r²SCAN predicts that AgCuAl in P3m1 (at 6 GPa) has a change in volume of -4.485 %.
LDA gives La3Si2 in P4/mbm (at 3 GPa) a change in volume of -4.119 %.
PBEsol gives hexagonal SnTi2 in P63/mmc (pressurized to 2.5 GPa) a change in volume of -1.865 %.
PBE predicts that FePt2Ni in P4/mmm (at 3 GPa) has a change in volume of -1.361 %.
PBE gives trigonal LaLuO3 in P-3m1 (pressurized to 1.5 GPa) a change in volume of -1.150 %.
rVV10 gives trigonal NbS6Sn2 in P-3m1 (pressurized to 2 GPa) a change in volume of -4.732 %.
PBEsol predicts that tetragonal HfO6Sr2Ti in P4/mmm (pressurized to 3 GPa) has a change in volume of -1.597 %.
PBEsol gives tetragonal NiO3Sc in P4mm (pressurized to 3 GPa) a change in volume of -2.167 %.
PBEsol predicts that tetragonal BiMgReSb in I4/mmm (pressurized to 3 GPa) has a change in volume of -3.767 %.
PBE+D3(BJ) gives hexagonal MoS4W in P-6m2 (pressurized to 6 GPa) a change in volume of -7.703 %.
PBEsol predicts that rhombohedral SnTe2Zn in R-3m (pressurized to 2 GPa) has a change in volume of -3.352 %.
PBEsol gives tetragonal MgO6Pr2Sn in P4/mmm (pressurized to 2.5 GPa) a change in volume of -1.444 %.
PBE+D3(BJ) gives CdI2-type PtSe2 (pressurized to 2 GPa) a change in volume of -2.783 %.
PBE gives wurtzite InAs in P63mc (at 3 GPa) a change in volume of -5.311 %.
PBEsol predicts that rhombohedral Al4Ni3Pt in R3 (pressurized to 1.5 GPa) has a change in volume of -0.844 %.
PBEsol predicts that tetragonal GeSb2Te4 in I-4m2 (pressurized to 1 GPa) has a change in volume of -2.011 %.
r²SCAN gives hexagonal close-packed Re (pressurized to 10 GPa) a change in volume of -2.357 %.
PBE+D3(BJ) predicts that hexagonal MoS4Ta in P-6m2 (pressurized to 3 GPa) has a change in volume of -4.660 %.
rev-vdW-DF2 gives rhombohedral C4Ge3Si7 in R3m (pressurized to 1.5 GPa) a change in volume of -1.556 %.
r²SCAN predicts that hexagonal InPbSi in P63/mmc (pressurized to 0.5 GPa) has a change in volume of -0.965 %.
PBE gives Sr2IrNiO6 in I4/m (at 12 GPa) a change in volume of -7.045 %.
r²SCAN gives tetragonal HfO4Ti in P-4m2 (pressurized to 6 GPa) a change in volume of -2.953 %.
rev-vdW-DF2 gives GaB5N3P3 in P-6m2 (at 0.5 GPa) a change in volume of -1.737 %.
PBE gives rhombohedral P3Sn in R-3m (pressurized to 4 GPa) a change in volume of -8.297 %.